* OSnTi2 (P63/mmc, no. 194): DFT (PBEsol) density of states within about 0.2 eV of the Fermi level 0.619 states/eV per atom
* C5TiV4 (R-3m, no. 166), +2% biaxial strain in the (0001) plane: DFT-LDA density of states within about 0.2 eV of the Fermi level 0.435 states/eV per atom
* Fe4Ga3Ge (R3): DFT (r2SCAN) density of states within about 0.2 eV of the Fermi level 0.525 states/eV per atom, spin polarisation near the Fermi level -50.35 %, largest spin moment on one atom 2.327 μB
* WMo5N3 (P3m1), +1% biaxial strain in the (0001) plane: r²SCAN+SOC density of states within about 0.2 eV of the Fermi level 0.542 states/eV per atom, energy relative to the unstrained cell 4.138 meV/atom, mean in-plane stress, positive in tension 5.497 GPa
* As2La4SSe2 (C2/m, no. 12), +1% uniaxial strain along [010]: DFT (r2SCAN) density of states within about 0.2 eV of the Fermi level 0.305 states/eV per atom, energy relative to the unstrained cell 0.505 meV/atom, uniaxial stress, positive in tension 0.626 GPa
* Ga2VZn (I-4m2, no. 119), +1.2% uniaxial strain along [001]: DFT-LDA density of states within about 0.2 eV of the Fermi level 0.458 states/eV per atom, mean Fermi velocity 3.863 10⁵ m/s, energy relative to the unstrained cell 1.258 meV/atom, uniaxial stress, positive in tension 2.628 GPa
* AuY2Zn3 (P4mm, no. 99): hybrid DFT (HSE06) density of states within about 0.2 eV of the Fermi level 0.456 states/eV per atom
* InSe (I4/mmm, no. 139): hybrid DFT (HSE06) density of states within about 0.2 eV of the Fermi level 0.047 states/eV per atom
* MnSn2 (I4/mcm), +1.6% uniaxial strain along [001]: DFT (PBEsol) density of states within about 0.2 eV of the Fermi level 0.556 states/eV per atom, spin polarisation near the Fermi level -32.11 %, largest spin moment on one atom 2.253 μB, magnetocrystalline anisotropy (positive for an easy axis) -0.147 meV/atom, magnetocrystalline anisotropy per volume (positive for an easy axis) -1.242 MJ/m³, orbital moment of the most magnetic element 0.036 μB [expt.: unstrained MnSn2 (tetragonal, I4/mcm): ordered moment 2.33 μB (for Mn, 4.2 K)]
* AuGa4Pt3Sr2 (P-4m2, no. 115), +2% biaxial strain in the (001) plane: hybrid DFT (HSE06) density of states within about 0.2 eV of the Fermi level 0.357 states/eV per atom
* Sr5Pt4 (C2/m), on the lattice of Ca5Pt4: DFT (PBEsol) (remark: doubtful) density of states within about 0.2 eV of the Fermi level 0.236 states/eV per atom
* CrMoN2 (P-3m1, no. 164): DFT (PBEsol) density of states within about 0.2 eV of the Fermi level 0.651 states/eV per atom, mean Fermi velocity 4.508 10⁵ m/s